hydrogen-passivated silicon (001) surface with 2×1 periodicity, reaction SiH3(g) + H* → SiH4(g) (abstraction by a radical) at a surface Si atom, 2.36 nm² cell / transition-state theory on r²SCAN+rVV10 (remark: this method missed its lab check on barriers; a barrierless path may exist) / decadic logarithm of the rate per available site in 1/s, from the gas phase over the barrier, at 1 Torr and 400 °C: 4.3 / decadic logarithm of the rate per available site in 1/s, from the gas phase over the barrier, at 1 Torr and 600 °C: 4.2 / decadic logarithm of the rate per available site in 1/s, from the gas phase over the barrier, at 1 Torr and 800 °C: 4.2 / decadic logarithm of the rate per available site in 1/s, from the gas phase over the barrier, at 1 Torr and 1000 °C: 4.2
(0001) face of alpha-quartz SiO2 bearing 9.7 geminal silanols per square nanometer, etch step (*O)2SiF2 + MeOH(g) → (*O)SiF2(OCH3) + *OH (MeOH breaking the Si-O back bond), 1.44 nm² cell / transition-state theory on r²SCAN+rVV10 (remark: this method missed its lab check on barriers; a higher saddle may lie on the way) / log base 10 of the number of barrier crossings per second per open site from the gas at 250 °C and 1 Torr: -3.2 / log base 10 of the number of barrier crossings per second per open site from the gas at 600 °C and 1 Torr: -1.4 / log10(k/s⁻¹) for barrier crossing from the adsorbed state at 25 °C: -8.3 / log10(k/s⁻¹) for barrier crossing from the adsorbed state at 250 °C: 0.1 / log10(k/s⁻¹) for barrier crossing from the adsorbed state at 600 °C: 4.6